Formula & Space group & System & Method & e²qQ/h of ²⁷Al [MHz] & Voronoi spin population of the atom [electrons] \\
\hline
alpha-aluminum(III) oxide & R-3c & point defect P_Al, charge -1, spin 1/2, about C3 symmetry, nucleus: Al with 6 O at 1.87 to 1.98 Å, 3.18 Å from the atom with the most spin & PBEsol on HSE06 geometries & 2.23 & 0.011 \\
wurtzite aluminium nitride & P63mc & point defect N_i, charge +1, spin 1, about Cs symmetry, nucleus: Al with 4 N at 1.85 to 1.92 Å, 1.92 Å from the atom with the most spin & DD-PBE0 on HSE06 geometries & 15.0 & 0.035 \\